{"formula": "hP12-WB2", "sg": "P6_3/mmc", "xc": "r2SCAN-L", "DOS within ~0.4 eV of E_F [states/eV per atom]": 0.270}
{"formula": "BaRuIrGe2", "sg": "I-4m2", "xc": "DFT-r2SCAN", "DOS within ~0.4 eV of E_F [states/eV per atom]": 0.385}
{"formula": "La5Sb3", "sg": "P6_3/mcm", "case": "Bi replacing Sb, 1 out of 12", "xc": "LAK", "DOS within ~0.4 eV of E_F [states/eV per atom]": 0.931}
{"formula": "NbMoPt14", "sg": "P4/mmm", "case": "neutral Pt vacancy defect (site 4 of 5), 32 atoms per supercell", "xc": "r2SCAN+SOC", "DOS within ~0.4 eV of E_F [states/eV per atom]": 0.843}